Calculated properties

Formula & Space group & Functional & Remark & Result \\
\hline
In2Se3 & Imm2 & HSE06+SOC & - & S$_{undoped}$(600 K) with DOS scattering -930 μV K⁻¹; S$_{undoped}$(900 K) with DOS scattering -616 μV K⁻¹ \\
FeOCl-type titanium nitride bromide & - & HSE06+SOC & - & S$_{undoped}$(900 K) with DOS scattering 43 μV K⁻¹ \\
PdSO$_{4}$ (palladous sulfate) & C2/c, monoclinic & r2SCAN+SOC & The undoped crystal's own electrons and holes change the coefficient by 10 μV/K or more up to 10¹⁸ per cm³ at 900 K, and the second set's often at heavier doping and lower temperature too. Those values hang on the gap, and on giving electrons and holes the same relaxation time. r2SCAN usually makes a gap too narrow. HSE06 gives these bands a gap of 3.15 eV; The holes are so heavy that they may hop rather than move in bands, which the calculation assumes & S$_{undoped}$(900 K) with DOS scattering -573 μV K⁻¹ \\
InGa2Sb3 & Cc & HSE06+SOC & - & S$_{undoped}$(300 K) with DOS scattering -651 μV K⁻¹; S$_{undoped}$(600 K) with DOS scattering -314 μV K⁻¹; S$_{undoped}$(900 K) with DOS scattering -217 μV K⁻¹ \\
Bi$_{2}$BrO$_{4}$Y & P4/mmm, tetragonal & r2SCAN+SOC & - & S$_{undoped}$(900 K) with DOS scattering -881 μV K⁻¹ \\
CaCu$_{2}$Si$_{2}$ & I4/mmm, tetragonal & r2SCAN+SOC & The undoped crystal's own electrons and holes change the coefficient by 10 μV/K or more up to 10²¹ per cm³ at 300 K, up to 10²¹ at 600 K and up to 10²¹ at 900 K, and the second set's often at heavier doping and lower temperature too. Those values hang on the overlap, and on giving electrons and holes the same relaxation time. r2SCAN can close a real gap & S$_{undoped}$(300 K) with DOS scattering -1 μV K⁻¹; S$_{undoped}$(600 K) with DOS scattering -2 μV K⁻¹; S$_{undoped}$(900 K) with DOS scattering -4 μV K⁻¹ \\
alpha-iron tetraphosphide & P2$_{1}$/c, monoclinic & r2SCAN+SOC & The undoped crystal's own electrons and holes change the coefficient by 10 μV/K or more up to 10¹⁸ per cm³ at 900 K, and the second set's often at heavier doping and lower temperature too. Those values hang on the gap, and on giving electrons and holes the same relaxation time. r2SCAN usually makes a gap too narrow & S$_{undoped}$(600 K) with DOS scattering -492 μV K⁻¹; S$_{undoped}$(900 K) with DOS scattering -305 μV K⁻¹ \\
BaInAsO & Pmc21 & r2SCAN+SOC & The undoped crystal's own electrons and holes change the coefficient by 10 μV/K or more up to 10¹⁸ per cm³ at 600 K and up to 10¹⁹ at 900 K, and the second set's often at heavier doping and lower temperature too. Those values hang on the gap, and on giving electrons and holes the same relaxation time. r2SCAN usually makes a gap too narrow. HSE06 gives these bands a gap of 1.08 eV & S$_{undoped}$(600 K) with DOS scattering -533 μV K⁻¹; S$_{undoped}$(900 K) with DOS scattering -371 μV K⁻¹ \\
CuGaTeS & Cc & HSE06+SOC & - & S$_{undoped}$(900 K) with DOS scattering -856 μV K⁻¹ \\
NaSb & P2$_{1}$/c, monoclinic & HSE06+SOC & - & S$_{undoped}$(600 K) with DOS scattering -654 μV K⁻¹; S$_{undoped}$(900 K) with DOS scattering -434 μV K⁻¹ \\
CdIn$_{4}$P$_{4}$Se & R3m, rhombohedral & HSE06+SOC & - & S$_{undoped}$(900 K) with DOS scattering -683 μV K⁻¹ \\
Mo$_{3}$Sc$_{2}$Si$_{4}$ & Pnma, orthorhombic & r2SCAN+SOC & The undoped crystal's own electrons and holes change the coefficient by 10 μV/K or more up to 10²¹ per cm³ at 300 K, up to 10²¹ at 600 K and up to 10²¹ at 900 K, and the second set's often at heavier doping and lower temperature too. Those values, of which some even have their sign reversed, hang on the overlap, and on giving electrons and holes the same relaxation time. HSE06 gives these bands no gap & S$_{undoped}$(300 K) with DOS scattering -12 μV K⁻¹; S$_{undoped}$(600 K) with DOS scattering -36 μV K⁻¹; S$_{undoped}$(900 K) with DOS scattering -34 μV K⁻¹ \\